Simulation summary

Calculations on C6H4FeN3O4S (P-1) with r²SCAN+rVV10 yield an electric field gradient Vzz at Fe of -5.52 ×10²¹ V/m², a quadrupole asymmetry parameter for iron of 0.98, an electric field gradient Vzz at S of 14.1 ×10²¹ V/m², a quadrupole asymmetry parameter for sulfur of 0.45, a size of the S NMR quadrupolar coupling CQ of 23.6 MHz and a highest-frequency S NQR line of 12.2 MHz.
Calculations on Ta4GeC2P (P-6m2, no. 187) with r²SCAN yield an electric field gradient Vzz at Ge of -9.20 ×10²¹ V/m², a quadrupole asymmetry parameter for germanium of 0.00, a size of the Ge NMR quadrupolar coupling CQ of 43.6 MHz, a highest-frequency Ge NQR line of 7.26 MHz, an electric field gradient Vzz at C of 0.16 ×10²¹ V/m² and a quadrupole asymmetry parameter for carbon of 0.00.
Calculations on C13H14BClN4O4 (P-1) with r²SCAN+rVV10 yield an electric field gradient Vzz at B of 3.01 ×10²¹ V/m², a quadrupole asymmetry parameter for boron of 0.30, a size of the B NMR quadrupolar coupling CQ of 2.95 MHz, a highest-frequency B NQR line of 1.50 MHz, an electric field gradient Vzz at Cl of 34.4 ×10²¹ V/m² and a quadrupole asymmetry parameter for chlorine of 0.13.
With r²SCAN, we obtain for CaBe2N2 (I4/mcm, no. 140) an electric field gradient Vzz at Ca of -0.72 ×10²¹ V/m², a quadrupole asymmetry parameter for calcium of 0.00, a size of the Ca NMR quadrupolar coupling CQ of 0.713 MHz, a highest-frequency Ca NQR line of 0.153 MHz, an electric field gradient Vzz at Be of 1.22 ×10²¹ V/m² and a quadrupole asymmetry parameter for beryllium of 0.14.
Calculations on KInCl2F2 (P4/mmm, no. 123) with r²SCAN yield an electric field gradient Vzz at K of 0.042 ×10²¹ V/m², a quadrupole asymmetry parameter for potassium of 0.00, a size of the K NMR quadrupolar coupling CQ of 0.062 MHz, a highest-frequency K NQR line of 0.031 MHz, an electric field gradient Vzz at In of -2.36 ×10²¹ V/m² and a quadrupole asymmetry parameter for indium of 0.00.
Calculations on Ca2MgZn3Si4 (P-4m2) with r²SCAN yield an electric field gradient Vzz at Ca of 1.17 ×10²¹ V/m², a quadrupole asymmetry parameter for calcium of 0.43, a size of the Ca NMR quadrupolar coupling CQ of 1.15 MHz, a highest-frequency Ca NQR line of 0.242 MHz, an electric field gradient Vzz at Mg of -0.89 ×10²¹ V/m² and a quadrupole asymmetry parameter for magnesium of 0.00.
Calculations on RbLiS (P4/nmm, no. 129) with r²SCAN yield an electric field gradient Vzz at Rb of 1.05 ×10²¹ V/m², a quadrupole asymmetry parameter for rubidium of 0.00, a size of the Rb NMR quadrupolar coupling CQ of 3.40 MHz, a highest-frequency Rb NQR line of 1.70 MHz, an electric field gradient Vzz at Li of 0.097 ×10²¹ V/m² and a quadrupole asymmetry parameter for lithium of 0.00.
With r²SCAN+rVV10, we obtain for ZnSn3Sb4 (R3m, no. 160) an electric field gradient Vzz at Zn of 7.95 ×10²¹ V/m², a quadrupole asymmetry parameter for zinc of 0.00, a size of the Zn NMR quadrupolar coupling CQ of 23.5 MHz and a highest-frequency Zn NQR line of 7.04 MHz.